DFT results

Compound  Space group  Case  Method  Remark  Result
AlGeP  P3m1, #156  self-trapped hole polaron  DFT-r2SCAN  no self-trapped carrier was found  polaron binding energy 0.00 eV
Ba2LaBiO6  C2/m  self-trapped electron  DFT-r2SCAN  -  polaron binding energy 0.39 eV; trap level below the conduction band edge 1.39 eV; distortion energy E_dist 1.00 eV
rutile SnO2  P42/mnm  self-trapped hole  DFT-r2SCAN  -  polaron binding energy 0.19 eV; trap level above the valence band edge 1.10 eV; distortion energy E_dist 0.91 eV; hopping activation energy Ea 0.13 eV
YB3O6  Ibam  self-trapped hole  DFT-r2SCAN  -  polaron binding energy 0.52 eV; trap level above the valence band edge 1.69 eV; distortion energy E_dist 1.17 eV
Si2SeS3  Cm  self-trapped electron  r2SCAN+rVV10  no self-trapped carrier was found  polaron binding energy 0.00 eV
MgBaO₂  Cmcm, #63  electron self-trapping  DFT-r2SCAN  no self-trapped carrier was found  polaron binding energy 0.00 eV
WAcTmO₆  P312, #149  electron self-trapping  DFT-r2SCAN  -  polaron binding energy 0.66 eV; trap level below the conduction band edge 1.69 eV; distortion energy E_dist 1.03 eV
α-CaAlF5  C2/c  self-trapped hole  DFT-r2SCAN  -  polaron binding energy 1.73 eV; trap level above the valence band edge 4.28 eV; distortion energy E_dist 2.55 eV